Within r2SCAN+rVV10, amorphous 37Ta2O5-34.2PbO-28.8ZrO2 (mol%) (remark: a learned potential made the glass; this method failed its lab check; its conductivities tend to be low) is found to have a vibrational thermal conductivity at 600 K in the Allen–Feldman model of 0.706 W m-1 K-1. Within r2SCAN+rVV10, amorphous In19Sn11Se70 (remark: a learned potential made the glass; this method failed its lab check; its conductivities tend to be low) is found to have a vibrational thermal conductivity at 600 K in the Allen–Feldman model of 0.177 W m-1 K-1. amorphous As37S39Se24 was studied in r2SCAN+rVV10 (remark: a learned potential made the glass; this method failed its lab check; its conductivities tend to be low), where its vibrational thermal conductivity at 600 K in the Allen–Feldman model equals 0.160 W m-1 K-1. Within r2SCAN+rVV10, amorphous 66.3SiO2-30.1MgO-3.6Al2O3 (mol%) (remark: a learned potential made the glass; this method failed its lab check; its conductivities tend to be low) is found to have a vibrational thermal conductivity at 100 K in the Allen–Feldman model of 0.472 W m-1 K-1, a vibrational thermal conductivity at 150 K in the Allen–Feldman model of 0.679 W m-1 K-1, a vibrational thermal conductivity at 200 K in the Allen–Feldman model of 0.822 W m-1 K-1, a vibrational thermal conductivity at 250 K in the Allen–Feldman model of 0.924 W m-1 K-1, a vibrational thermal conductivity at 400 K in the Allen–Feldman model of 1.10 W m-1 K-1 and a vibrational thermal conductivity at 500 K in the Allen–Feldman model of 1.16 W m-1 K-1. amorphous 76.5TiO2-23.5Bi2O3 (mol%) was studied in r2SCAN+rVV10 (remark: a learned potential made the glass; this method failed its lab check; its conductivities tend to be low), where its vibrational thermal conductivity at 600 K in the Allen–Feldman model equals 0.959 W m-1 K-1. amorphous Ge37Sb14Te49 was studied in r2SCAN+rVV10 (remark: a learned potential made the glass; this method failed its lab check; its conductivities tend to be low), where its vibrational thermal conductivity at 100 K in the Allen–Feldman model equals 0.149 W m-1 K-1, its vibrational thermal conductivity at 150 K in the Allen–Feldman model equals 0.155 W m-1 K-1, its vibrational thermal conductivity at 200 K in the Allen–Feldman model equals 0.158 W m-1 K-1, its vibrational thermal conductivity at 250 K in the Allen–Feldman model equals 0.159 W m-1 K-1, its vibrational thermal conductivity at 400 K in the Allen–Feldman model equals 0.160 W m-1 K-1 and its vibrational thermal conductivity at 500 K in the Allen–Feldman model equals 0.161 W m-1 K-1. amorphous As22Te49S29 was studied in r2SCAN+rVV10 (remark: a learned potential made the glass; this method failed its lab check; its conductivities tend to be low), where its vibrational thermal conductivity at 600 K in the Allen–Feldman model equals 0.142 W m-1 K-1. amorphous Ge31Te56Se13 was studied in r2SCAN+rVV10 (remark: a learned potential made the glass; this method failed its lab check; its conductivities tend to be low), where its vibrational thermal conductivity at 100 K in the Allen–Feldman model equals 0.127 W m-1 K-1, its vibrational thermal conductivity at 150 K in the Allen–Feldman model equals 0.132 W m-1 K-1, its vibrational thermal conductivity at 200 K in the Allen–Feldman model equals 0.134 W m-1 K-1, its vibrational thermal conductivity at 250 K in the Allen–Feldman model equals 0.135 W m-1 K-1, its vibrational thermal conductivity at 400 K in the Allen–Feldman model equals 0.136 W m-1 K-1 and its vibrational thermal conductivity at 500 K in the Allen–Feldman model equals 0.136 W m-1 K-1. amorphous Si94Ca6 oxynitride with 80% N was studied in r2SCAN+rVV10 (remark: a learned potential made the glass; this method failed its lab check; its conductivities tend to be low), where its vibrational thermal conductivity at 100 K in the Allen–Feldman model equals 0.472 W m-1 K-1, its vibrational thermal conductivity at 150 K in the Allen–Feldman model equals 0.765 W m-1 K-1, its vibrational thermal conductivity at 200 K in the Allen–Feldman model equals 0.992 W m-1 K-1, its vibrational thermal conductivity at 250 K in the Allen–Feldman model equals 1.16 W m-1 K-1, its vibrational thermal conductivity at 400 K in the Allen–Feldman model equals 1.47 W m-1 K-1 and its vibrational thermal conductivity at 500 K in the Allen–Feldman model equals 1.58 W m-1 K-1. Within r2SCAN+rVV10, amorphous Ge27Se45Te28 (remark: a learned potential made the glass; this method failed its lab check; its conductivities tend to be low) is found to have a vibrational thermal conductivity at 600 K in the Allen–Feldman model of 0.130 W m-1 K-1. amorphous Si26Ge24Te26Se24 was studied in r2SCAN+rVV10 (remark: a learned potential made the glass; this method failed its lab check; its conductivities tend to be low), where its vibrational thermal conductivity at 100 K in the Allen–Feldman model equals 0.136 W m-1 K-1, its vibrational thermal conductivity at 150 K in the Allen–Feldman model equals 0.145 W m-1 K-1, its vibrational thermal conductivity at 200 K in the Allen–Feldman model equals 0.149 W m-1 K-1, its vibrational thermal conductivity at 250 K in the Allen–Feldman model equals 0.152 W m-1 K-1, its vibrational thermal conductivity at 400 K in the Allen–Feldman model equals 0.154 W m-1 K-1 and its vibrational thermal conductivity at 500 K in the Allen–Feldman model equals 0.155 W m-1 K-1. Within r2SCAN+rVV10, amorphous 45.5La2O3-50.7HfO2-3.7Ta2O5 (mol%) (remark: a learned potential made the glass; this method failed its lab check; its conductivities tend to be low) is found to have a vibrational thermal conductivity at 100 K in the Allen–Feldman model of 0.425 W m-1 K-1, a vibrational thermal conductivity at 150 K in the Allen–Feldman model of 0.563 W m-1 K-1, a vibrational thermal conductivity at 200 K in the Allen–Feldman model of 0.658 W m-1 K-1, a vibrational thermal conductivity at 250 K in the Allen–Feldman model of 0.722 W m-1 K-1, a vibrational thermal conductivity at 400 K in the Allen–Feldman model of 0.817 W m-1 K-1 and a vibrational thermal conductivity at 500 K in the Allen–Feldman model of 0.845 W m-1 K-1.